{"compound": "MnPt7Ge2", "space_group": "I4/mmm", "method": "r²SCAN", "minimum swap energy ΔE_swap over pairs of unlike atoms [eV]": 1.14}
{"compound": "orthorhombic Fe3Ir5", "space_group": "Cmmm", "method": "r²SCAN", "minimum swap energy ΔE_swap over pairs of unlike atoms [eV]": -0.13}